First-principles data

At the the study of doping limits (r2SCAN+rVV10, against HSE06's band edges) level, dipotassium diselenide (P-62m) shows an E_pin(p-type) − E_VBM of -0.38 eV.